a Si dangling bond back-bonded to three N atoms near the interface of Si3N4 on the polar faces of Al0.25Ga0.75N (1.0 Å into the amorphous Si3N4 from interface 2, the N face, (000-1), of Al0.25Ga0.75N against Si3N4, total charge 0, reaction: Si-H → bare Si + H on a nearby anion) was studied in RPBE (remark: one path at one site in one model; not checked against measurements), where its ΔE = E_final − E_initial equals 1.33 eV.